Computed values

a Ga vacancy near the interface of Al2O3 on As-terminated In0.5Ga0.5As(001), 5.4 Å into the In0.5Ga0.5As from interface 2, the lower As-terminated (001) face of In0.5Ga0.5As against Al2O3, at a site bonded to 4 As by TASK (remark: one site in one model; shallow levels aren't counted; the defect moves or rebonds away from this site; includes a wider rearrangement of the stack) => stable charge state q at EF = EV (In₀.₅Ga₀.₅As) 1 e, stable charge state at the CBM of In₀.₅Ga₀.₅As -3 e